Simulation summary

1. Pb2ZrNbO6 in P4/mmm, +2.4% shear strain between [110] and [001]: PBEsol (remark: doubtful: the cells may differ in a second way, such as a distortion that only some of them made, so their differences needn't come from the stated change) electronic density of states near the Fermi level (within about 0.2 eV) 0.327 states/eV per atom, energy difference ΔE with respect to the unstrained lattice -1.184 meV/atom, τ 0.430 GPa
2. Fe3Ge in Pm-3m: r2SCAN electronic density of states near the Fermi level (within about 0.2 eV) 0.394 states/eV per atom, mean carrier speed at the Fermi energy 5.311 10⁵ m/s, spin polarisation in the vicinity of the Fermi level 6.69 %, Voigt–Reuss–Hill shear modulus 72.93 GPa, VRH Young's modulus 190.1 GPa, c11 213.4 GPa
3. SmScIr₄ in F4̄3m, No. 216: PBEsol electronic density of states near the Fermi level (within about 0.2 eV) 2.084 states/eV per atom, spin polarisation in the vicinity of the Fermi level 73.73 %, largest on-site spin moment 5.266 Bohr magnetons
4. Ti4Al2CN in P-3m1, on the lattice of Zr4Al2CN: SCAN electronic density of states near the Fermi level (within about 0.2 eV) 0.463 states/eV per atom
5. CoNiGeSi in Pmm2, No. 25, +2.4% axial strain in the [001] direction: PBEsol electronic density of states near the Fermi level (within about 0.2 eV) 0.517 states/eV per atom, mean carrier speed at the Fermi energy 3.152 10⁵ m/s, energy difference ΔE with respect to the unstrained lattice 5.800 meV/atom, uniaxial stress (tension positive) 6.128 GPa
6. Cu₃Ag₃Sn₂ in P4mm, No. 99: RPBE electronic density of states near the Fermi level (within about 0.2 eV) 0.297 states/eV per atom
7. fcc Ni: revPBE electronic density of states near the Fermi level (within about 0.2 eV) 1.662 states/eV per atom, mean carrier speed at the Fermi energy 2.860 10⁵ m/s, spin polarisation in the vicinity of the Fermi level -79.19 %, largest on-site spin moment 0.705 Bohr magnetons [measured: ordered moment = 0.6 μB (fcc, for Ni, 0 K, neutron diffraction)]
8. CoPdSi2 in P21, -4.5% biaxial strain in the (001) plane: WC electronic density of states near the Fermi level (within about 0.2 eV) 0.395 states/eV per atom
9. TlAuAs₂ in P4/mmm, No. 123: PBEsol electronic density of states near the Fermi level (within about 0.2 eV) 0.397 states/eV per atom, mean carrier speed at the Fermi energy 8.059 10⁵ m/s
10. RhCo in R3̄m, No. 166, (112̄0) in-plane biaxial strain of +3.6%: LAK electronic density of states near the Fermi level (within about 0.2 eV) 0.828 states/eV per atom, mean carrier speed at the Fermi energy 4.668 10⁵ m/s, spin polarisation in the vicinity of the Fermi level -56.66 %, largest on-site spin moment 2.214 Bohr magnetons
11. Nb₃W₃Al₂ in Pmm2, No. 25: WC electronic density of states near the Fermi level (within about 0.2 eV) 0.891 states/eV per atom
12. YReFe₂Si₂ in Cmmm, No. 65: optB88-vdW electronic density of states near the Fermi level (within about 0.2 eV) 0.882 states/eV per atom, spin polarisation in the vicinity of the Fermi level -28.22 %, largest on-site spin moment 1.501 Bohr magnetons
13. AlBNSb in R3m, No. 160, using the AlBNAs cell parameters: PBE+SOC electronic density of states near the Fermi level (within about 0.2 eV) 0.138 states/eV per atom
14. ordered CdSe₀.₅Te₀.₅ in R3̄m, No. 166: PW91 electronic density of states near the Fermi level (within about 0.2 eV) 0.316 states/eV per atom, mean carrier speed at the Fermi energy 4.467 10⁵ m/s
15. TiNbCSi in R3m, No. 160: LDA electronic density of states near the Fermi level (within about 0.2 eV) 0.593 states/eV per atom, mean carrier speed at the Fermi energy 4.195 10⁵ m/s
16. Sr₂RuNbO₆ in P4/mmm, No. 123, (001) in-plane biaxial strain of +2%: PBE electronic density of states near the Fermi level (within about 0.2 eV) 0.253 states/eV per atom, largest on-site spin moment 0.959 Bohr magnetons, energy difference ΔE with respect to the unstrained lattice 11.15 meV/atom, average in-plane normal stress (+ tensile, − compressive) 6.900 GPa